Crystal & Symmetry & Case & Method & Remark & Specific surface energy [J/m2] \\
\hline
NbFe4B2(100) surface & Cmmm & 5.0 Å thin film & DFT-PBEsol & - & 3.57 \\
IrTe5(010) surface & C2/m & 8.1 Å thin film & MS1 & doubtful: it includes the strain energy of another functional's geometry & 0.61 \\
ordered RuGe0.5Sn0.5(110) surface & P4/mmm & 6.5 Å thin film & optB88-vdW & - & 1.16 \\
Ti6GaN & R-3 & (11-20) surface, 11.5 Å film & DFT-r2SCAN & - & 2.33 \\